Q: What does r²SCAN give for Hf<sub>2</sub>TcAl (P4/mmm)?
A: The ΔE<sub>f</sub> is -0.55 eV per atom.